DFT results

| formula | theory | remark | result |
|---|---|---|---|
| Zr3Mo/amorphous HfO2 stack | r2SCAN | a learned potential made the glass; this method failed a lab check: effective work function on HfO₂ | effective work function 3.531 eV |
| Al (001) on top of YF3 (010) (β-YF3 type) | r2SCAN+rVV10 | this method failed a lab check: a work of adhesion's change between two substrates | separation work 0.24 J/m²; adhesion work (no more than twice the surface energy of the metal) 0.24 J/m²; Young–Dupré contact angle 143 ° |